{"compound": "cubic SrTiO₃ (Pm-3m) containing 1.0×10²¹ cm⁻³ substitutional Mo on Ti sites (6.25% site fraction)", "system": "periodic array of neutral dopants, at the undoped r2SCAN lattice, site symmetry m-3m, no spin-orbit coupling", "method": "TASK on r2SCAN geometries", "remark": "not checked against measurements; another form is close in energy, and other methods may prefer it; its carriers are neither clearly free nor bound", "shift of the valence band edge on doping (aligned at the host's cores) [eV]": -0.055, "spectral weight kept by the valence band edge [%]": 99, "share of the valence band edge on Mo [%]": 0.0, "spin splitting of the valence band edge (minority minus majority) [eV]": -0.008}
{"compound": "breaking of the Mo-O bond in a cluster model of MoO₃, MoO₂(OH)-OMoO₂OH, on reaction with HF in the aqueous phase", "system": "no further explicit waters, etchant at 1 mol/L, a path on which the metal first binds the new group", "method": "ωB97M-V/SMD//B3LYP-D4", "remark": "this method missed its lab check; includes the metal's uptake of water; the metal may hold too few waters; forms with a further bridge, which can be much lower, were left out", "Gibbs energy of the reactant complex relative to the separated reactants (25 °C) [kJ/mol]": 13.2, "Gibbs energy of the first transition state relative to the separated reactants (Mo-F forms and H transfer, 25 °C) [kJ/mol]": 41.6, "Gibbs energy of the intermediate relative to the separated reactants (with the bond whole and a new group other than water on the metal, 25 °C) [kJ/mol]": -19.1, "Gibbs energy of the second transition state relative to the separated reactants (Mo-O breaks, 25 °C) [kJ/mol]": 16.8, "Gibbs energy of the product complex relative to the separated reactants (25 °C) [kJ/mol]": 10.6}
{"compound": "hydroxylated wurtzite ZnO(10-10), with 3.0 terminal OH, 3.0 bridging OH and 3.0 H2O per nm²", "system": "reaction O-H* + AlMe2(OiPr) → O-AlMe(OiPr)* + CH4 (first ligand exchange), 1.34 nm² cell", "method": "transition-state theory on rev-vdW-DF2//r2SCAN+rVV10", "remark": "r2SCAN+rVV10 missed its lab check on barriers", "log10 of the rate constant of crossing the barrier in s⁻¹ (from the adsorbed state, 100 °C)": 3.8, "log10 of the rate constant of crossing the barrier in s⁻¹ (from the adsorbed state, 200 °C)": 5.6, "log10 of the rate constant of crossing the barrier in s⁻¹ (from the adsorbed state, 300 °C)": 6.9, "log10 of the rate constant of crossing the barrier in s⁻¹ (from the adsorbed state, 400 °C)": 7.7}
{"compound": "elementary step Al(Me-amd)I2* → AlI₂* + Me-amd* on the Al-terminated Ni₂Al₃(101̄1) surface", "system": "Me-amd: N,N'-dimethylacetamidinate", "method": "RPBE//rev-vdW-DF2", "remark": "only an estimate, as no saddle converged", "energy of the transition state relative to the gas-phase reactant [eV]": 0.51}
{"compound": "amorphous GaZnO_x (Ga/Zn = 2/1)", "system": "O atom (bonded to 2 Ga and 1 Zn; 1.99 Å from the defect) at interstitial H (charge +1; as a hydroxyl; nearest metals Ga at 2.3 Å, Ga at 2.6 Å, Ga at 2.7 Å, Ga at 3.1 Å and Ga at 3.3 Å)", "method": "DFT-r2SCAN", "remark": "such values missed their lab check; a learned potential made the glass; includes a lasting rearrangement of the glass", "quadrupole coupling C_Q of ¹⁷O [MHz]": 4.18, "field-gradient asymmetry η": 0.34}
{"compound": "polar Pca2₁ ZrO₂ with anion-site N at 3.12% and charge-compensating O vacancies at 1.56% of the O sites", "system": "(001) film at +2% biaxial strain, Zr32O61N2 cell, uniform polarization reversal through the tetragonal structure", "method": "r2SCAN+rVV10", "remark": "the tetragonal structure is distorted", "volume per cation site (at the transition state) [Å³]": 35.23, "calculated band gap (at the transition state) [eV]": 3.64}
{"compound": "zinc-blende GaP", "system": "point defect As_Ga, in its lowest form at each charge", "method": "DFT-r2SCAN", "remark": "not checked against measurements", "relaxation volume (charge +1, Fermi level at the valence band top) [Å³]": 6.8, "relaxation volume (charge +1, Fermi level at the conduction band bottom) [Å³]": 3.7, "slope of the formation energy with tensile biaxial strain in the (001) plane (charge +1, Fermi level at the valence band top) [meV/%]": -43, "slope of the formation energy with tensile strain under uniaxial stress along [110] (charge +1, Fermi level at the valence band top) [meV/%]": -21}
{"compound": "splitting of adsorbed SiH₂Cl₂ into adsorbed SiH₂Cl and one Cl adatom on the Si-terminated (112) face of tetragonal WSi₂ precovered with chlorine at an areal density of 8.0 atoms/nm²", "system": "1.24 nm² cell", "method": "rev-vdW-DF2", "remark": "this method missed its lab check on clean surfaces' barriers; the layer has a lower arrangement that the search missed; the barrier may be too high, as the path starts above the reactants' lowest state; the surface itself rearranges; counts from the reactant's rearranged layer; the top may be too high, as its layer is in a higher form than the reactant's; may include a further rebuilding of the surface", "energy of the transition state relative to the gas-phase reactant [eV]": 1.91, "energy of the transition state less that on the clean surface, both relative to the gas [eV]": 1.81}